{"formula": "thermal ALD of PtSi on Si-terminated PtSi(011) (axes b < a < c) from PtF6, then SiH2Cl2", "case": "doses: 10 Pa for 2 s then 100 Pa for 10 s, with 5 s purges", "xc": "a mean-field microkinetic model on r2SCAN+rVV10//rev-vdW-DF2 (worse than guessing on published processes)", "remark": "this model missed its lab check; saturation is unsure, as dense layers rebuild the surface; no growth of PtSi; that may be false, as this functional puts deposition too far uphill", "net Pt loading per cycle at T = 200 °C [atoms/nm²]": 0.00, "net Si loading per cycle at T = 200 °C [atoms/nm²]": 0.00, "net Pt loading per cycle at T = 300 °C [atoms/nm²]": 0.00, "net Si loading per cycle at T = 300 °C [atoms/nm²]": 0.00, "net Pt loading per cycle at T = 400 °C [atoms/nm²]": 0.00, "net Si loading per cycle at T = 400 °C [atoms/nm²]": 0.00}